Calculated properties

Crystal	Space group	Functional	Result
Cs3BaAs2O8	#12	DFT (r2SCAN)	nearest neighbours (As–O) 1.69 Å; nearest neighbours (Ba–O) 2.63 Å; nearest neighbours (Cs–O) 2.94 Å
intermetallic FeRh2Pt	#123	DFT (r2SCAN)	nearest neighbours (Fe–Rh) 2.69 Å; nearest neighbours (Rh–Pt) 2.69 Å
hafnium cobalt carbide (Hf3CoC)	#63	DFT (r2SCAN)	nearest neighbours (Hf–C) 2.28 Å; nearest neighbours (Hf–Co) 2.60 Å
Ga2CuAsTe2	#119	r2SCAN+rVV10	nearest neighbours (Ga–As) 2.48 Å; nearest neighbours (Cu–Te) 2.53 Å